Simulation summary

The recoil ejection of C from the surface of substrate-free graphene (topmost C atom kicked along the outward surface normal, bonded by 3 C-C bonds, 3.91 nm² supercell, T = 0 K) was studied in r2SCAN (remark: this method missed its lab check on differences between elements' cohesive energies), where its neutral C removal energy at frozen geometry equals 15.37 eV.

A Cl atom (in ClH2Si; bonded to Si) of reacted SiH2Cl2 (split into ClH2Si (on As) and Cl (on Ga)) on pristine In0.5Ga0.5As (110) facet (areal coverage of 0.69 per square nanometer) was studied in PBEsol ΔSCF on r2SCAN+rVV10 geometries (remark: its lab check passed, but had no case like this; the alloy is an ordered stand-in; other products may be lower), where its BE(Cl 2p3/2) relative to E_vac of the surface prior to adsorption (single-line experimental calibration) equals 204.75 eV.

In-site Al adjacent to O-site N in cubic indium sesquioxide (charge 0, spin 1/2, on the In site with 6 O at a mean 2.18 Å, about C1 symmetry, nucleus: In with 5 O at 2.14 to 2.29 Å and 1 N at 2.22 Å, 2.22 Å from the atom with the most spin) was studied in HSE06, where its ¹¹⁵In nuclear quadrupole coupling constant equals 105 MHz, its nuclear quadrupole coupling asymmetry η equals 0.74, its Voronoi spin population of the atom equals -0.005 electrons, its s-orbital spin population in the atom's PAW sphere equals -0.007 electrons, its integrated p spin density inside the atomic PAW sphere equals -0.005 electrons and its atomic d spin population ρd (PAW sphere) equals 0.002 electrons.

Within HSE06, Sr substituting for Hf in a stack of monoclinic HfO2(010) sandwiched between Mo(110) electrodes with 5.6 extra O atoms/nm² (2.9 Å from the outermost electrode plane at interface 1, site bonded to 7 O, 9.4×10¹³ cm⁻²) (remark: one site in one model; a hybrid's energy for a metal is a doubtful reference; not checked against measurements) is found to have a formation energy at the electrode's Fermi level, against fcc Sr and hcp Hf of 1.84 eV.

Within G0W0@ωB97X-D3(BJ)//ωB97X-D3(BJ), gaseous AlMe(dmae) (name: (2-dimethylaminoethoxo)(methyl)aluminium) (remark: not checked against measurements) is found to have an ionisation energy of occupied level 1, counted from the highest, degenerate levels grouped of 6.3 eV, an ionisation energy of occupied level 2, counted from the highest, degenerate levels grouped of 9.4 eV, an ionisation energy of occupied level 3, counted from the highest, degenerate levels grouped of 9.7 eV, an ionisation energy of occupied level 4, counted from the highest, degenerate levels grouped of 10.1 eV, an ionisation energy of occupied level 5, counted from the highest, degenerate levels grouped of 10.4 eV and an ionisation energy of occupied level 6, counted from the highest, degenerate levels grouped of 10.6 eV.

Within r2SCAN-D4//rev-vdW-DF2, solid Mn(C7H11)(CO)3 (C7H11 has SMILES C=C(C)[CH-]C(=C)C) (crystalline molecular solid, P21/m symmetry, primitive-cell Z = 2) (remark: the same calculation in rev-vdW-DF2 missed its lab check on differences between like compounds; melting and decomposition are ignored; this method overstates metal-organics' vapor pressures, on average over tenfold) is found to have a base-10 logarithm of the vapor pressure in Pa at 0 °C of 0.6, a base-10 logarithm of the vapor pressure in Pa at 25 °C of 1.9, a base-10 logarithm of the vapor pressure in Pa at 50 °C of 2.9, a base-10 logarithm of the vapor pressure in Pa at 100 °C of 4.6 and a sublimation temperature T_sub at a vapour pressure of 1 mmHg of 304 K.

Within transition-state theory on HSE06-D3(BJ)//r2SCAN+rVV10, the etch step (*O)3Si(OH) + HF(g) + H2O(g) → (*O)2SiF(OH) + *OH + H2O(g) (HF breaking the Si-O back bond, with H2O as the proton's relay) on α-quartz SiO2(10-10) surface with 7.6 vicinal Si-OH groups per nm² (1.31 nm² surface cell) (remark: r2SCAN+rVV10 missed its lab check on barriers; a higher saddle may lie on the way) is found to have a log10 of the rate constant in s⁻¹ for reaction from the adsorbed state at 25 °C of -23.9, a log10 of the rate constant in s⁻¹ for reaction from the adsorbed state at 250 °C of -8.4 and a log10 of the rate constant in s⁻¹ for reaction from the adsorbed state at 600 °C of -0.2.

Within ωB97M-V/C-PCM//B3LYP-D4, the aqueous cleavage of the Si-N bond of SiF2-NH in the ring SiF2NH(SiH2NH)3 (a cluster model of silicon nitride) by HF2⁻ (3 further explicit waters, etchant at 1 mol/L, associative path) (remark: this method missed its lab check; ωB97M-V's Si-N barriers are far below those from measured etch rates) is found to have a Gibbs energy of activation at 25 °C taken as the largest increase from the reactants or any preceding minimum of 38.9 kJ mol⁻¹ and a log10 of the per-bond transition state theory rate in s⁻¹ at 25 °C in 1 M etchant of 6.0.